Simulation summary

Q: What does PBEsol give for Ba2Ag2ZnO2Se2 (I4/mmm)?
A: The Debye temperature from elastic wave velocities is 278.4 K.

Q: What does PBEsol+DMFT give for Nb4ZnAlC2 (P-6m2)?
A: The largest paramagnetic-state d-shell local moment at long times is 0.114 μB, the instantaneous d-shell moment (maximum over sites) is 1.706 μB and the quasiparticle mass enhancement is 1.086.

Task: estimate the r2SCAN result for Sc3Tl (Pm-3m).
Answer: mean density of states in a window of roughly ±0.2 eV centred on EF 1.982 states/eV per atom, mean carrier speed at the Fermi energy 1.607 10⁵ m/s, G_Hill 26.81 GPa, VRH-averaged elastic modulus E 70.62 GPa, C11 90.16 GPa and C12 51.51 GPa

Q: What does r2SCAN give for Mg2Hg2SSe3 (R3m) (+1.5% uniaxial strain along [1-100])?
A: The computed VBM–CBM gap is 0.39 eV.